{"compound": "orthorhombic CsNaMgPb", "space_group": "Ama2", "system": "+1.5% strain along [001], no Poisson relaxation", "method": "DFT-PBEsol", "calculated bandgap [eV]": 0.00}
{"compound": "orthorhombic Li7Cu", "space_group": "Pmmm", "method": "DFT-PBEsol", "remark": "without LO-TO splitting", "highest-frequency Γ mode without LO–TO splitting [1/cm]": 390}
{"compound": "trigonal Hf3S4Te2", "space_group": "P3m1", "method": "rev-vdW-DF2", "formation enthalpy [eV atom⁻¹]": -1.41}
{"compound": "rhombohedral Lu2TeS", "space_group": "R3m", "method": "DFT-PBEsol", "density of states within about 0.2 eV of the Fermi energy [states/eV per atom]": 0.153, "average Fermi velocity [10⁵ m/s]": 3.707, "Hill shear modulus [GPa]": 54.10, "Young's modulus (Voigt–Reuss–Hill average) [GPa]": 135.1, "total energy with respect to the R-3m structure [meV/atom]": -39.37, "Hill-averaged Poisson ratio": 0.249}
{"compound": "monoclinic AsSb3S3Te3", "space_group": "Pm", "method": "rev-vdW-DF2", "formation enthalpy [eV atom⁻¹]": -0.16}
{"compound": "cubic Ag2HfSO6", "space_group": "Fm-3m", "system": "at 7.5 GPa", "method": "DFT (r2SCAN)", "cell volume per atom [Å3/atom]": 10.1}
{"compound": "monoclinic Ca2RuRhO6", "space_group": "C2/m", "method": "DFT-PBEsol", "cell volume per atom [Å3/atom]": 10.9}
{"compound": "tetragonal Lu5Se4S", "space_group": "I4/mmm", "method": "hybrid DFT (HSE06)", "formation enthalpy [eV atom⁻¹]": -1.78}